- 4H-Ag, +2% (0001) biaxial strain, out-of-plane dimension fixed: HSE (remark: without LO-TO splitting) ω_max(Γ) 140 cm-1
- Ge₂Ru (space group C2/m), at a pressure of 15 GPa: r²SCAN (remark: without LO-TO splitting) ω_max(Γ) 376 cm-1
- Ag₃Zr₂ (space group I4/mmm): SevenNet-0 (machine-learned potential) (remark: without LO-TO splitting) ω_max(Γ) 168 cm-1
- AlCu₂GaO₂Se₂ (space group C2): MACE-MPA-0 (machine-learned potential) (remark: without LO-TO splitting) ω_max(Γ) 696 cm-1
- SeSn₃Te₂ (space group R32): HISS (remark: without LO-TO splitting) ω_max(Γ) 100 cm-1
- Ag5Li (space group Pmmm): LDA (remark: without LO-TO splitting) ω_max(Γ) 355 cm-1
- GeO₄Sr₂ (space group I4/mmm), under biaxial strain of -1% in the (001) plane: GGA-PBEsol (remark: without LO-TO splitting) ω_max(Γ) 635 cm-1
- Al₂La₃ (space group Immm): r²SCAN (remark: without LO-TO splitting) ω_max(Γ) 305 cm-1